Compound; System; Theory; Remark; Solute segregation energy, referenced to a substitutional site in bulk Cu (negative values favour segregation) [eV]
Al impurity at the Σ7 (321)[-111] symmetric tilt grain boundary of face-centered cubic Cu; replacing copper 3.0 Å from the grain-boundary plane, one solute atom for every 0.96 nm²; r2SCAN; this method missed its lab check; 0.00